Simulation summary

Q: What does r2SCAN+rVV10 shifted to the HSE06 gap give for Mg₂MnSe₃ (Imm2)?
A: The n_a(589 nm) is 2.30, the RI at 589 nm (along b) is 2.26 and the refractive index n_c at 589 nm is 2.26.

Q: What does r2SCAN+rVV10 give for Rb₆BrCl₅ (C2/m)?
A: The electric field gradient (EFG) V_zz at bromine nuclei is -0.174 ×10²¹ V/m², the η of the EFG at Br is 0.10, the size of the Br NMR quadrupolar coupling C_Q is 1.30 MHz and the maximum bromine nuclear quadrupole resonance (NQR) frequency is 0.649 MHz.

Task: estimate the DFT (r2SCAN) result for K₂CaZr₃O₈ (R3m).
Answer: average atomic basin volume of potassium from Bader analysis 21.4 Å3, average atomic basin volume of calcium from Bader analysis 11.7 Å3, average atomic basin volume of zirconium from Bader analysis 10.6 Å3 and average atomic basin volume of oxygen from Bader analysis 17.3 Å3

Task: estimate the DFT (r2SCAN) result for ScMg₄Cu₅ (P4/mmm).
Answer: bulk resistivity times mean free path along the axis where the product is largest 12.3 ×10⁻¹⁶ Ω m²